First-principles data

| crystal | system | theory | remark | result |
|---|---|---|---|---|
| Si-I | Pt_Si–Liᵢ, charge 0, spin 1/2, about C1 symmetry, nucleus: Si with 4 Si at 2.35 to 2.36 Å, 3.86 Å from the atom with the most spin, mean of 2 alike | HSE06 | the ground state is unsure | net spin on the atom (in its Voronoi cell) 0.033 electrons; net s spin on the atom (in its PAW sphere) 0.003 electrons; net p spin on the atom (in its PAW sphere) 0.010 electrons; net d spin on the atom (in its PAW sphere) 0.002 electrons |
| bare Mo(110) surface | band of the umbrella of CH3 bonded to Al (one mode per cell) at the reacting site after the step AlMe3 → AlMe2* + Me*, slab model with a cell area of 1.1 nm² | PBEsol | such values missed their lab check in r2SCAN+rVV10; the product may have lower forms | harmonic wavenumber 1123 cm-1 |
| hydroxylated α-Al₂O₃(11̄02) (terminal OH: 4.1 per nm², bridging OH: 4.1 per nm²) | ordered monolayer of the aminosilane C10H17NSi (O-H* + R-SiMe2(NMe2) → O-SiMe2R* + HNMe2, R = phenyl), molecular coverage 2.74 nm⁻², 2 per periodic cell | rev-vdW-DF2 | not checked against measurements | reaction energy per molecule (from the uncoated surface and the gas, negative if favourable) -1.02 eV; reaction energy per area (from the uncoated surface and the gas, negative if favourable) -2.8 eV/nm² |
| heavily magnesium-doped InAlP₂ (P-4m2) with 12.5% indium-site substitution (1.4×10²¹ cm⁻³) | ordered alloy, neutral dopants in a periodic supercell, undoped r2SCAN lattice parameters, without SOC | LAK on r²SCAN geometries | not checked against measurements | number of free holes per dopant 1 |